When CrFeNiO4 spinel in P4_122 is calculated with HSE, the largest sphere-integrated Fe moment magnitude is 3.81 μ_B, the largest sphere-integrated Cr moment magnitude is 2.40 μ_B and the largest sphere-integrated Ni moment magnitude is 1.67 μ_B.
When NiBe3KF9 in P-6c2 is calculated with HSE, the largest sphere-integrated Ni moment magnitude is 1.78 μ_B.